## InGaZnO<sub>4</sub> (amorphous, quench rate = 3 K/ps), O atom (bonded to 2 Ga and 1 Zn; 2.99 Å from the defect) at an O vacancy (charge 0; the missing O was bonded to 1 Ga and 2 Zn; nearest metals Zn at 1.5 Å, Ga at 1.7 Å, Zn at 1.9 Å, Zn at 3.2 Å and Zn at 3.5 Å)
r2SCAN results
remark: such values missed their lab check; a learned potential made the glass
¹⁷O quadrupolar coupling constant C_Q: 4.76 MHz
asymmetry parameter η of the electric field gradient tensor: 0.50